Calculated properties

r²SCAN gives Zr3Se4 (space group Cmmm) a heat of formation of -1.49 eV atom⁻¹.